Calculated properties

formula; symmetry; case; method; result
Cu2BeGeTe4; I-4; (100) surface; the study of adsorption in HSE06 (starting from r²SCAN's structures); adsorption energy of CO by HSE06 -0.85 eV
CsCl2F; R3m; -; r²SCAN+rVV10; formation energy -1.60 eV per atom